Within PBEsol on HSE06 geometries, F on N's site next to Fe on Ga's site in wurtzite GaN (space group P63mc) (charge +1, spin 2, about Cs symmetry, nucleus: Ga with 4 N at 1.94 to 1.95 Å, 3.01 Å from the atom with the most spin, mean of 2 alike) (remark: the isotropic part lacks core polarization) is found to have a gallium-69 contact hyperfine constant of 11.4 MHz and a dipolar hyperfine coupling T(⁶⁹Ga) (A∥ = A$_{iso}$ + 2T) of 1.13 MHz. Ga on Hf's site next to Sc on Hf's site in HfZrO4 (space group Pc) (polar orthorhombic phase, Hf and Zr in alternate (001) planes, charge -1, spin 1/2, about C1 symmetry, nucleus: Ga with 6 O at 1.98 to 2.06 Å, part of the defect, 2.0 Å from the atom with the most spin) was studied in DD-PBE0 on HSE06 geometries (remark: this charge is never the stable one; the isotropic part lacks core polarization), where its gallium-69 contact hyperfine constant equals -91.8 MHz and its dipolar hyperfine coupling T(⁶⁹Ga) (A∥ = A$_{iso}$ + 2T) equals 0.92 MHz. Within HSE06, Se at the O position in beta-Ga$_2$O$_3$ (charge +1, spin 1/2, on the O site with 3 Ga at a mean 1.91 Å, about C1 symmetry, nucleus: Ga with 5 O at 1.92 to 2.14 Å and 1 Se at 2.40 Å, 2.4 Å from the atom with the most spin) (remark: this charge is never the stable one; the isotropic part lacks core polarization) is found to have a gallium-69 contact hyperfine constant of -40.1 MHz and a dipolar hyperfine coupling T(⁶⁹Ga) (A∥ = A$_{iso}$ + 2T) of 0.55 MHz. Within DD-PBE0 on HSE06 geometries, a Ga–H defect pair (Ga$_{Mg}$–H$_{i}$) in MgO (charge -1, spin 1/2, about C3v symmetry, nucleus: Ga with 1 H at 1.61 Å, part of the defect and with the most spin) (remark: this charge is never the stable one; the isotropic part lacks core polarization) is found to have a gallium-69 contact hyperfine constant of 7788 MHz and a dipolar hyperfine coupling T(⁶⁹Ga) (A∥ = A$_{iso}$ + 2T) of 18.3 MHz. Within HSE06, Ti on Ga's site in zinc-blende GaAs (space group F-43m) (charge -1, spin 1, about Td symmetry, nucleus: Ga with 4 As at 2.42 to 2.47 Å, 4.03 Å from the atom with the most spin, mean of 12 alike) (remark: the isotropic part lacks core polarization) is found to have a gallium-69 contact hyperfine constant of 51.2 MHz and a dipolar hyperfine coupling T(⁶⁹Ga) (A∥ = A$_{iso}$ + 2T) of 1.12 MHz. A C–Ga defect pair (C$_{Si}$–Ga$_{Si}$) in 4H-SiC (space group P6$_3$mc, no. 186) (4H polytype, charge 0, spin 1/2, on the hexagonal site of Si and the quasi-cubic site of Si, about Cs symmetry, nucleus: Ga with 4 C at 1.97 to 2.20 Å, part of the defect, 2.2 Å from the atom with the most spin) was studied in PBEsol on HSE06 geometries (remark: the isotropic part lacks core polarization), where its gallium-69 contact hyperfine constant equals -60.3 MHz and its dipolar hyperfine coupling T(⁶⁹Ga) (A∥ = A$_{iso}$ + 2T) equals 23.3 MHz. Within r2SCAN on HSE06 geometries, a C–Ga defect pair (C$_{O}$–Ga$_{Zr}$) in monoclinic ZrO$_2$ (charge 0, spin 1/2, on the O site with 3 Zr at a mean 2.09 Å, about C1 symmetry, nucleus: Ga with 3 O at 1.86 to 1.99 Å and 1 C at 1.92 Å, part of the defect, 1.92 Å from the atom with the most spin) (remark: this charge is never the stable one; the isotropic part lacks core polarization; in a test radical the isotropic part was over 25% off the all-electron value) is found to have a gallium-69 contact hyperfine constant of -160 MHz and a dipolar hyperfine coupling T(⁶⁹Ga) (A∥ = A$_{iso}$ + 2T) of 6.22 MHz. A Ga–vacancy defect pair (Ga$_{Al}$–V$_{N}$) in AlN (charge 0, spin 1/2, about C1 symmetry, nucleus: Ga with 3 N at 1.97 to 2.00 Å, part of the defect and with the most spin) was studied in PBEsol on HSE06 geometries (remark: the isotropic part lacks core polarization), where its gallium-69 contact hyperfine constant equals 1886 MHz and its dipolar hyperfine coupling T(⁶⁹Ga) (A∥ = A$_{iso}$ + 2T) equals 49.4 MHz.